Calculated properties

## Mo4Os4Ta3V5 (space group #215)
LDA (VWN) results
remark: doubtful: it includes the strain energy of another functional's geometry
ΔH_mix relative to Ta2MoOs (Fm-3m) and V2MoOs (Fm-3m): 43.06 meV/atom